DD-RSH-CAM gives the Br(C) defect in diamond (carbon) an acceptor level (0/−) above Ev of 4.33 eV and an acceptor level (0/−) below Ec of 1.23 eV.
LAK on r2SCAN geometries gives an In atom (bonded to 5 O at 2.01 to 2.26 Å) in amorphous oxide of In and Zn in the atomic ratio 2:1 (defect-free, melt-quenched sample 2) (remark: such values missed their lab check, which had only other elements; a learned potential made the glass; the sign means little, as η is near 1) a QCC C_Q for In-115 of -273 MHz.
HISS gives a trivalent silicon defect bonded to two Si atoms and one O atom near the interface of La-doped HfO2/SiO2 on Si(001) (0.5 Å into the Si from interface 1, the upper (001) face of Si against SiO2, total charge 0, reaction: Si• + H2 → Si-H + H) (remark: one path at one site in one model; the released atom ends up bonded, not free; may include a change elsewhere in the stack; the same calculation in HSE06 missed its lab check) an Ea (forward) of 0.92 eV.
r2SCAN-D4//ωB97X-D3(BJ) gives the gas-phase dissociative electron attachment e⁻ + GeH3F → GeH3 + F⁻ (remark: not checked against measurements) an Eth (thermochemical, 0 K) of 1.97 eV.
r2SCAN+rVV10 predicts that Mo(C6H6)2 adsorbed on beta-Si3N4 (0001) with 6.0 OH and 6.0 NH groups per nm² (1.50 nm² supercell) (remark: not checked against measurements; a structure isn't fully relaxed; the slab has a lower form) has a molecular adsorption energy (negative if bound) of -0.71 eV.
r2SCAN+rVV10 gives bulk wz-Al0.67Sc0.33N (ordered alloy with zigzag chains of the rarer cation, at -2% biaxial strain in its (0001) plane) (remark: not checked against measurements) an edge a of its 12-atom cell of 5.524 Å, an edge b of its 12-atom cell of 5.544 Å and an edge c of its 12-atom cell of 5.069 Å.
HSE06 hybrid DFT gives migration of the Mg(Zn)–V(Zn) pair in wurtzite zinc(II) oxide (P6_3mc, no. 186) (path: the lowest for long-range travel within one plane, charge -2) (remark: a rival form or path lies close; not checked against measurements) an activation volume for migration (positive when the barrier increases with pressure) of 0.0 Å^3, a slope of migration energy vs. tensile biaxial strain in the (001) plane of -20 meV/%, a minimum strain derivative of the migration barrier over orientations, uniaxial stress along [100] (tensile strain positive) of -18 meV/% and a largest (most positive) strain coefficient of the migration energy among orientations, under uniaxial tension along [100] of 0 meV/%.
DFT-LDA gives tetragonal HfO2 (P42/nmc) (film constrained in plane to the (011) net of the polar phase, biaxially strained by +2%, in its own energetically favored orientation) (remark: not checked against measurements; the tetragonal cell is distorted, and is tetragonal only on average) an average ion-clamped dielectric constant ε∞ of 5.11.
LAK on r2SCAN geometries predicts that an O atom (bonded to 2 In and 1 Ga at 1.84 to 2.11 Å) in amorphous mixed oxide of indium, gallium and zinc in the atomic proportions 2:3:1 (defect-free, melt-quenched sample 1) (remark: such values missed their lab check; a learned potential made the glass) has an electric quadrupole coupling constant C_Q of the O-17 nucleus of 5.29 MHz.
HSE06 hybrid DFT predicts that oxygen interstitial in a-InGaZnO4 (at a site where it rests at charge 0 as a peroxide ion, with O bonded to Ga at 1.95 Å, In at 2.29 Å, and O bonded to Ga at 1.90 Å, Zn at 1.97 Å) (remark: a learned potential made the glass; not checked against measurements, and a related check on crystals missed; the RPA puts such levels lower in energy; one site in one model) has a transition level (0/2−) below Ec of 0.83 eV.
ωB97M-V//PBE0-D3(BJ) predicts that the gas-phase reaction BH2F → BHF + H (remark: not checked against measurements) has a reaction enthalpy at 298 K of 441.2 kJ mol⁻¹.
transition-state theory on optB88-vdW//r2SCAN+rVV10 (no better than guessing on published processes) gives the initial uptake of tetrakis(dimethylamido)hafnium with no inhibitor on uncovered W(110) vs. NH2/NH-terminated amorphous Si3N4 (4.3 and 4.3 per nm² respectively) (under 10 Pa of precursor) (remark: r2SCAN+rVV10 missed its lab check on sticking probabilities; first steps on ideal surfaces, not a film's selectivity; one patch of a glass that a learned potential made; the slab has a lower form; this approach missed its lab check on selectivity; uptake on W(110) may be too high) a log10 of the ratio of the uptake rate on W(110) to that on Si3N4 at 150 °C of 0.3, a log10 of the ratio of the uptake rate on W(110) to that on Si3N4 at 250 °C of 1.9 and a log10 of the ratio of the uptake rate on W(110) to that on Si3N4 at 350 °C of 3.3.
rev-vdW-DF2 with HSE06 band edges gives the Zn(i) defect in rutile titania (P4_2/mnm, no. 136) (chemical potentials referenced to the elemental phases) (remark: a lower state may be missing; not checked against measurements) an energy of defect formation with the Fermi level at the gap centre of -0.51 eV and an equilibrium charge state for a mid-gap Fermi level of 2 e.
DFT (PBEsol) predicts that the H(i) defect in VSi2 (vanadium disilicide) (P6_222, no. 180) (remark: not checked against measurements) has a relative formation energy of H (most stable site = 0) under extreme V-rich conditions, at which a native defect forms at no energy cost of 0.00 eV, a relative formation energy of H (most stable site = 0) under extreme Si-rich conditions, at which a native defect forms at no energy cost of 0.45 eV and a defect formation energy relative to the lowest-energy H site, with chemical potentials halfway between their extremes of 0.00 eV.
r2SCAN+rVV10 on rescaled r2SCAN geometries gives N trapped at a vacancy of Si in TiSi2 (Fddd) (N next to 1 Si and 3 Ti, including the vacancy's formation, N taken from N2 gas, removed Si referred to the pure element) (remark: not checked against measurements) a heat of solution without zero-point correction of 1.89 eV and a solution energy including r2SCAN zero-point energy of 1.90 eV.
RPBE on rescaled r2SCAN geometries gives carbon trapped by the aluminum vacancy in CoAl (cobalt monoaluminide) (Pm-3m, no. 221) (C coordination: 4 Co + 1 Al, vacancy E_f included, C ref.: CH4 with H2 evolved, Al ref.: pure element) (remark: not checked against measurements; run without spin, though r2SCAN would give the crystal moments) a heat of solution without zero-point correction of 5.48 eV and a solution energy including r2SCAN zero-point energy of 4.93 eV.
HSE06-D3(BJ)//r2SCAN+rVV10 predicts that the reaction NH3(g) → NH2* + H* (dissociative adsorption; NH2 goes to the Si adatom and H to the Si rest atom) at an adatom and the nearest rest atom (bare Si and bare Si) on clean Si(111)-2×2 with adatoms (1.54 nm² supercell) (remark: r2SCAN+rVV10 missed its lab check on barriers; a spin crossing wasn't calculated; its electronic state is in doubt; the surface has already gained unpaired spins) has a forward barrier from the adsorbed state of 0.69 eV.
ωB97M-V//ωB97X-D3(BJ) gives the gas-phase dissociative ionization e⁻ + Ir(hfac)(C2H4)2 → Ir(C2H4)2⁺ + hfac + 2 e⁻ (hfac: hexafluoroacetylacetonato) (remark: not checked against measurements; a ground state's spin is unsure) an Eth (thermochemical, 0 K) of 11.59 eV.
r2SCAN+rVV10 gives HfCl4 adsorbed on fluorinated α-Al2O3(0001), with 5.1 terminal F and 5.1 bridging F per nm² (coverage 0.73 per nm², intact) a deformation energy of the surface of 1.56 eV, an adsorbate distortion energy of 1.08 eV, an interaction energy of the deformed adsorbate and surface of -3.75 eV, a nonlocal dispersion contribution to the adsorption energy of -0.38 eV, a ΔE_ZPE on adsorption of 0.03 eV and a highest adsorbate harmonic frequency of 431 cm-1.
rev-vdW-DF2 on r2SCAN+rVV10 geometries predicts that the reaction Si-O + HF → Si-F + H-O of one molecule with one Si-O bond in SiOCN (amorphous, 11 at% H, model formula Si40O40N18C10H14) (for a single site chosen for its low-energy product, bond length 1.64 Å, the Si under attack bound to 3 O and 1 C and the departing O to 2 Si at 144° to that bond) (remark: not checked against measurements; the glass is a bond-switching model) has an insertion energy of the intact molecule from the gas phase to a site beside the bond in the empty glass of 0.50 eV.
RPBE predicts that a Si dangling bond (backed by three Si, a centre of the Pb family) near the interface of SiO2/Si(001) interface (model 2) (1.2 Å into the Si from interface 2, total charge 0, reaction: Si-H + H′2 → Si-H′ + HH′) (remark: one path at one site in one model; the same calculation in HSE06 missed its lab check) has an energy of the transition state with respect to a lone neutral passivated site and a free H2 molecule of 3.00 eV and an EFS relative to isolated neutral passivated site + H2(g) of 0.63 eV.
DFT (PBEsol) predicts that the band of the umbrella of GeH3 bonded to Si (one mode per cell) at the reacting site after the step GeH4(g) → GeH3* + H* (at the two atoms of one dimer (bare Si and bare Si)) on clean Si0.5Ge0.5(001)-2×1 (2.5 nm² cell) (remark: not checked against measurements; the product may have lower forms) has an out-of-plane IR intensity per cell of 86 km/mol.
optB88-vdW//r2SCAN+rVV10 predicts that the reaction [C2H3O2]* + Ru(EtCp)(dmpd) → dmpd* + [C2H3O2]Ru(EtCp) (Ru(EtCp)(dmpd) = (2,4-dimethylpentadienyl)(ethylcyclopentadienyl)ruthenium) at a full inhibitor layer of acetic acid (bound by AcOH + OH* → C2H3O2* + H2O; 3.4 per nm²), less one molecule per cell, on amorphous SiO2 with 4.1 OH per nm² (1.45 nm² cell) (remark: not checked against measurements; one patch of a glass that a learned potential made; the slab has a lower form) has an overall reaction energy, separated reactants to separated products of 1.82 eV.
r2SCAN+rVV10//rev-vdW-DF2 predicts that SiF4 on Si-terminated CoSi2(111) (remark: the same calculation in rev-vdW-DF2 missed its lab check) has an E_ads (negative if bound) of -0.25 eV and a formation energy relative to HF(g), SiH4(g) and H2(g) of -5.78 eV.